splitting of surface-bound BHN(C(CH3)(NCH3))(CH3) into surface-bound BN(C(CH3)(NCH3))(CH3) and one hydrogen adatom on the (111) face of iridium; rev-vdW-DF2 (remark: this method missed its lab check); reaction barrier measured from the adsorbed reactant: 0.00 eV
PF3(a) → PF2(a) + F(a) on the Si-terminated (112) face of the tetragonal polymorph of MoSi2; RPBE//rev-vdW-DF2 (remark: the reactant is unbound in this method, so this means little); reaction barrier measured from the adsorbed reactant: 0.04 eV
CH3C(C)CC(CH2)CH2* → CH3C(C)CC(CH)CH2* + H* on Ru(10-15); r2SCAN+rVV10//rev-vdW-DF2 (remark: the same calculation in rev-vdW-DF2 missed its lab check); reaction barrier measured from the adsorbed reactant: 0.62 eV
reaction Mo((CH3)3CN)2* → Mo(CH3C(CH2)(CH3)N)((CH3)3CN)* + H* on Mo(321); rev-vdW-DF2 (remark: this method missed its lab check); reaction barrier measured from the adsorbed reactant: 0.49 eV
CHCHCHC* → CCHCHC* + H* on Rh(111); rev-vdW-DF2 (remark: this method missed its lab check); reaction barrier measured from the adsorbed reactant: 0.33 eV
the reaction CH3NH* → CH3N* + H* on Al-terminated θ-CuAl2(001); RPBE//rev-vdW-DF2; reaction barrier measured from the adsorbed reactant: 1.22 eV
the reaction Al(C2H5)Cl* → Al(C2H5)* + Cl* on Al/Co-terminated CoAl(110); optB88-vdW//rev-vdW-DF2 (remark: the same calculation in rev-vdW-DF2 missed its lab check); reaction barrier measured from the adsorbed reactant: 0.16 eV
Al(C2H5)3I* → Al(C2H5)2I* + C2H5* on Al-terminated Al3Ti(110); rev-vdW-DF2 (remark: this method missed its lab check; the saddle is mainly another motion than the bond's breaking); reaction barrier measured from the adsorbed reactant: 0.35 eV
scission of surface-bound SiCl3N(CH3)2 into surface-bound N(CH3)2 and SiCl3 on the Ni/Si termination of NiSi(111); optB88-vdW//rev-vdW-DF2 (remark: the same calculation in rev-vdW-DF2 missed its lab check; only an estimate, as no saddle converged; further bonds break past the saddle); reaction barrier measured from the adsorbed reactant: 0.92 eV; energy of the activated complex relative to the reactant in the gas phase: 0.11 eV
CH2NH* → CH2* + NH* on the Si-terminated C49-TiSi2(021) surface (a < c < b); optB88-vdW//rev-vdW-DF2 (remark: the same calculation in rev-vdW-DF2 missed its lab check; the surface itself rearranges); reaction barrier measured from the adsorbed reactant: 0.80 eV
the reaction Al(CH3)2BrCl* → Al(CH3)2Cl* + Br* on Al-terminated γ-TiAl(110); rev-vdW-DF2 (remark: this method missed its lab check); reaction barrier measured from the adsorbed reactant: 0.52 eV
the reaction Ti(CH3CH(CH3)O)3N* → Ti(CH3CH(CH3)O)3* + N* on N/Ti-terminated TiN(100); RPBE//rev-vdW-DF2 (remark: the saddle has no imaginary mode on a rigid slab); reaction barrier measured from the adsorbed reactant: 2.16 eV
SiH2I* → SiH2* + I* on the Si-terminated Mo3Si(110) surface; rev-vdW-DF2 (remark: this method missed its lab check); reaction barrier measured from the adsorbed reactant: 0.21 eV